Computed values

gallium selenide (0001) [P6_3/mmc] contacted by hexagonal palladium silicide (0001) | r2SCAN+rVV10 with HSE06 band edges (remark: this method failed a lab check: a barrier's change between two metals on one substrate) | Schottky barrier height for electrons 0.26 eV | Schottky barrier height for holes 1.54 eV
trigonal CaIr2P2(10-10) contacted by tetragonal molybdenum disilicide (001) | r2SCAN+rVV10 with HSE06 band edges (remark: this method failed a lab check: a barrier's change between two metals on one substrate) | Schottky barrier height for electrons 0.44 eV | Schottky barrier height for holes 0.23 eV
β-Ga2O3(100)/silver interface | r2SCAN with HSE06 band edges (remark: this method failed its lab check) | Schottky barrier height for electrons 0.32 eV | Schottky barrier height for holes 3.87 eV
rhombohedral gallium oxide (01-12) contacted by tetragonal tetrapalladium sulfide (001) | r2SCAN+rVV10 with HSE06 band edges (remark: this method failed a lab check: a barrier's change between two metals on one substrate) | Schottky barrier height for electrons 1.59 eV | Schottky barrier height for holes 3.05 eV
spinel magnesium scandium sulfide (110) contacted by cubic Ba3SnO(110) | r2SCAN+rVV10 with HSE06 band edges (remark: this method failed a lab check: a barrier's change between two metals on one substrate) | Schottky barrier height for electrons 0.02 eV | Schottky barrier height for holes 2.59 eV
gold(001) in contact with hafnium oxide (101) (tetragonal zirconia structure) | r2SCAN+rVV10 with HSE06 band edges | Schottky barrier height for electrons 2.69 eV [observed: Au on HfO2: Schottky barrier for electrons = 3.7 eV (ALD film on (100) Si, internal photoemission)]
monolayer GaSe on Ru(0001) | r2SCAN+rVV10 with HSE06 band edges (remark: this method failed a lab check: a barrier's change between two contacts, against spectra) | Schottky barrier height for electrons 0.904 eV | Schottky barrier height for holes 2.084 eV
cadmium sulfide (0001)/hafnium nitride interface | r2SCAN with HSE06 band edges (remark: this method failed a lab check: a barrier's change between two contacts on one III–V crystal; this method failed a lab check: a barrier's change between two nitrides or other such compounds on Si or Ge) | Schottky barrier height for electrons 0.11 eV | Schottky barrier height for holes 2.05 eV
Fm-3m PaN(111) on P-6m2 InSe(0001) | r2SCAN+rVV10 with HSE06 band edges (remark: this method failed a lab check: a barrier's change between two metals on one substrate) | Schottky barrier height for electrons 0.62 eV | Schottky barrier height for holes 0.48 eV
InAlP2(001)/ScIn3 interface | r2SCAN with HSE06 band edges (remark: this method failed its lab check) | Schottky barrier height for electrons 0.79 eV | Schottky barrier height for holes 1.44 eV
Pnma PtSi(011) on P63mc InN(10-10) | r2SCAN+rVV10 with HSE06 band edges (remark: this method failed a lab check: a barrier's change between two metals on one substrate) | Schottky barrier height for electrons -0.80 eV | Schottky barrier height for holes 1.49 eV
gallium nitride (000-1)/tungsten carbide interface | r2SCAN with HSE06 band edges (remark: this method failed its lab check) | Schottky barrier height for electrons 0.16 eV | Schottky barrier height for holes 2.99 eV
Pm-3m Sc3InN(100) on F-43m CdTe(110) | r2SCAN+rVV10 with HSE06 band edges (remark: this method failed a lab check: a barrier's change between two metals on one substrate) | Schottky barrier height for electrons -0.39 eV | Schottky barrier height for holes 1.68 eV
wurtz-stannite Cu2CdSiSe4(010) contacted by orthorhombic ZrPtGe(001) | r2SCAN+rVV10 with HSE06 band edges (remark: this method failed a lab check: a barrier's change between two metals on one substrate) | Schottky barrier height for electrons 0.57 eV | Schottky barrier height for holes 1.00 eV
iron(110) in contact with magnesium silicon nitride (100) (β-NaFeO2 type) | r2SCAN+rVV10 with HSE06 band edges | Schottky barrier height for electrons 2.83 eV
IrSi on InGaP2(110) | r2SCAN with HSE06 band edges (remark: this method failed a lab check: a barrier's change between two contacts on one III–V crystal; this method failed a lab check: a barrier's change between two nitrides or other such compounds on Si or Ge) | Schottky barrier height for electrons 0.84 eV | Schottky barrier height for holes 0.89 eV